Simulation summary

Calculations on the (110) face of Ca$_5$Pd$_4$Ag in P4/mmm (5.0 Å thick) with r²SCAN+SOC yield a density of states within about 0.2 eV of the Fermi level of 0.386 states/eV per atom. With PBEsol+D3(BJ), we obtain for MgLa2 in Cmcm a density of states within about 0.2 eV of the Fermi level of 1.256 states/eV per atom. Calculations on a slab cut parallel to the (111) plane of PdIn$_2$ (~7 Å thick) with HSE06 (remark: doubtful) yield a density of states within about 0.2 eV of the Fermi level of 0.427 states/eV per atom. Calculations on Au$_2$ZnAl$_2$ in Pmmn with r²SCAN-L yield a density of states within about 0.2 eV of the Fermi level of 0.233 states/eV per atom. With r²SCAN+SOC, we obtain for the (10$\bar{1}$1) face of Pd$_6$Ga$_8$Al in R$\bar{3}$ (11.7 Å thick) a density of states within about 0.2 eV of the Fermi level of 0.316 states/eV per atom. Calculations on the (110) surface of Ta5W4Al in P4/mmm (4.6 Å film) with r²SCAN+SOC yield a density of states within about 0.2 eV of the Fermi level of 1.167 states/eV per atom. Calculations on the (110) face of Ba$_5$Mg in P4/mmm (9.2 Å thick) with HISS yield a density of states within about 0.2 eV of the Fermi level of 1.280 states/eV per atom. With vdW-DF-cx, we obtain for the (100) face of CaScSe$_2$ in P4/nmm (6.0 Å thick) a density of states within about 0.2 eV of the Fermi level of 0.571 states/eV per atom. With HSE06, we obtain for Mn$_2$Ga$_2$Si in P$\bar{3}$m1 a density of states within about 0.2 eV of the Fermi level of 0.518 states/eV per atom, a spin polarisation near the Fermi level of -63.44 % and a largest spin moment on one atom of 3.136 μB. Calculations on the (100) face of CaZn$_2$GaAl in I$\bar{4}$m2 (10.1 Å thick) with LDA (remark: doubtful) yield a density of states within about 0.2 eV of the Fermi level of 0.396 states/eV per atom. With r²SCAN, we obtain for the (0001) face of Ag$_3$Sn in P6$_3$/mmc (4.7 Å thick) (remark: doubtful: the k-mesh, or the interpolation on it, may be too coarse) a density of states within about 0.2 eV of the Fermi level of 0.439 states/eV per atom. With GGA-PBEsol, we obtain for a slab cut parallel to the (100) plane of MgAgCu$_2$ (t$_{film}$ ≈ 10 Å, surface ∥ parent {110}_tet) a density of states within about 0.2 eV of the Fermi level of 0.427 states/eV per atom. Calculations on the (11$\bar{2}$0) face of LaRhP in P6$_3$/mmc (6.1 Å thick) with r²SCAN yield a density of states within about 0.2 eV of the Fermi level of 0.963 states/eV per atom. With MGGAC, we obtain for the (100) face of Ti$_2$VC$_3$ in I4/mmm (7.5 Å thick) a density of states within about 0.2 eV of the Fermi level of 0.325 states/eV per atom. With HSE06, we obtain for the (110) face of Hf$_2$RuZn in P4/mmm (6.8 Å thick) (remark: doubtful) a density of states within about 0.2 eV of the Fermi level of 0.544 states/eV per atom. With HSE06, we obtain for the (100) face of Zr$_2$Sn in P4/nmm (8.1 Å thick) a density of states within about 0.2 eV of the Fermi level of 0.962 states/eV per atom.